Calculated properties

1. La4Pd2Zn2BC (space group I4/mmm), -1.2% uniaxial strain along [100]: DFT-PBEsol mean density of states in a window of roughly ±0.2 eV centred on E_F 0.668 states/eV per atom, strain energy 0.497 meV/atom, tension-positive uniaxial stress -0.556 GPa
2. NbPt2 (space group Immm, #71): GAM mean density of states in a window of roughly ±0.2 eV centred on E_F 0.604 states/eV per atom, ⟨v_F⟩ 5.557 10⁵ m/s, unscreened plasma energy averaged over polarisation directions 5.795 eV, direction-averaged ρλ 9.123 10⁻¹⁶ Ω m²
3. La3Zn2Ge (space group Cmmm, #65): DFT-r2SCAN mean density of states in a window of roughly ±0.2 eV centred on E_F 0.775 states/eV per atom, unscreened plasma energy averaged over polarisation directions 2.750 eV, direction-averaged ρλ 21.91 10⁻¹⁶ Ω m²
4. TaNi6Sn (space group P4/mmm, #123), on the lattice of TaPt6Sn: DFT-HSE06 mean density of states in a window of roughly ±0.2 eV centred on E_F 0.535 states/eV per atom
5. CoPdAg2In (space group P3m1, #156), +2.4% biaxial strain in the (0001) plane: DFT-HSE06 mean density of states in a window of roughly ±0.2 eV centred on E_F 0.362 states/eV per atom, spin polarization near the Fermi level -14.10 %, largest single-site spin moment (m_max) 2.115 μB, strain energy 7.612 meV/atom, ⟨σ_∥⟩ (tension positive) 2.793 GPa
6. Ni2AgZn (space group Fm-3m, #225), at 16 GPa: WC mean density of states in a window of roughly ±0.2 eV centred on E_F 0.315 states/eV per atom
7. V3Te (space group Pm-3m, #221): DFT (LDA) mean density of states in a window of roughly ±0.2 eV centred on E_F 1.003 states/eV per atom, ⟨v_F⟩ 2.810 10⁵ m/s
8. HfNbV2C4 (space group P2/m), on the lattice of HfNbTi2C4: HSEsol+SOC mean density of states in a window of roughly ±0.2 eV centred on E_F 0.377 states/eV per atom
9. V8Pd (space group I4/mmm, #139): DFT-r2SCAN mean density of states in a window of roughly ±0.2 eV centred on E_F 1.007 states/eV per atom
10. LaZn2InGe (space group Imm2): PBEsol+D3(BJ) mean density of states in a window of roughly ±0.2 eV centred on E_F 0.388 states/eV per atom
11. Ni4GaGe3 (space group Im-3m): mBEEF mean density of states in a window of roughly ±0.2 eV centred on E_F 0.366 states/eV per atom
12. PdCoO2 delafossite: DFT-HSE06 mean density of states in a window of roughly ±0.2 eV centred on E_F 0.077 states/eV per atom
13. Si4GeSn3 (space group R3m, #160), -2% biaxial strain in the (0001) plane: DFT-r2SCAN mean density of states in a window of roughly ±0.2 eV centred on E_F 0.188 states/eV per atom, strain energy 8.812 meV/atom, ⟨σ_∥⟩ (tension positive) -2.881 GPa
14. ZrCoNiSi2 (space group I-4m2, #119), -2% uniaxial strain along [001]: LAK mean density of states in a window of roughly ±0.2 eV centred on E_F 0.335 states/eV per atom, spin polarization near the Fermi level 10.29 %, largest single-site spin moment (m_max) 1.191 μB
15. WMnRuAl (space group F-43m, #216): DFT-r2SCAN mean density of states in a window of roughly ±0.2 eV centred on E_F 0.190 states/eV per atom, ⟨v_F⟩ 3.228 10⁵ m/s
16. Zr2Al (space group I4/mcm, #140): optB86b-vdW mean density of states in a window of roughly ±0.2 eV centred on E_F 1.174 states/eV per atom
17. ZrNb4 (space group C2/m, #12): DFT-r2SCAN mean density of states in a window of roughly ±0.2 eV centred on E_F 1.506 states/eV per atom
18. Pb4Si3C (space group P3m1): HSE12 mean density of states in a window of roughly ±0.2 eV centred on E_F 0.104 states/eV per atom, G_VRH 34.75 GPa, VRH Young's modulus 86.75 GPa, C11 106.4 GPa, C12 37.51 GPa, C13 23.75 GPa
19. trichromium silicide (space group Fm-3m, #225), -1.6% uniaxial strain along [001]: DFT-PBEsol mean density of states in a window of roughly ±0.2 eV centred on E_F 0.860 states/eV per atom, ⟨v_F⟩ 2.958 10⁵ m/s, spin polarization near the Fermi level -2.09 %, largest single-site spin moment (m_max) 0.557 μB, strain energy 1.570 meV/atom, tension-positive uniaxial stress -2.389 GPa
20. NbZr2C (space group Cmcm): HSE12s mean density of states in a window of roughly ±0.2 eV centred on E_F 0.715 states/eV per atom
21. Hf3PtCu2 (space group P4/mmm, #123): DFT-PBEsol mean density of states in a window of roughly ±0.2 eV centred on E_F 0.910 states/eV per atom, G_VRH 42.32 GPa, VRH Young's modulus 116.5 GPa, C11 199.4 GPa, C12 141.5 GPa, C13 138.4 GPa
22. WRuNi2 (space group I-4m2, #119): DFT-HSE06 mean density of states in a window of roughly ±0.2 eV centred on E_F 0.476 states/eV per atom, ⟨v_F⟩ 4.868 10⁵ m/s, G_VRH 120.6 GPa, VRH Young's modulus 318.7 GPa, C11 381.2 GPa, C12 243.3 GPa
23. HfMo3N4 (space group Pm-3m): PBEsol+SOC mean density of states in a window of roughly ±0.2 eV centred on E_F 0.754 states/eV per atom
24. MgSc3O (space group Pm-3m, #221), +3% shear strain between [110] and [001]: DFT-HSE06 mean density of states in a window of roughly ±0.2 eV centred on E_F 0.429 states/eV per atom, strain energy 4.248 meV/atom, tangential stress 2.521 GPa